Calculated properties

Crystal  Symmetry  System  Functional  Result
Ba3InAs3  Pnma  (100) surface  learned potential, on a structure that it relaxed and DFT didn't  ΔE_Cl* (MLFF energy and relaxation, not DFT-relaxed) -1.96 eV; ML-potential ΔE_ads(CO) on the ML-relaxed, not DFT-relaxed, structure -0.35 eV; adsorption energy difference (Cl minus CO) from a machine-learning interatomic potential at its own optimized geometry without DFT reoptimization -1.62 eV
Mg3Rh4Pd2Ga2Sb  I4/mmm  (001) surface  learned potential, on a structure that it relaxed and DFT didn't  ΔE_Cl* (MLFF energy and relaxation, not DFT-relaxed) -0.70 eV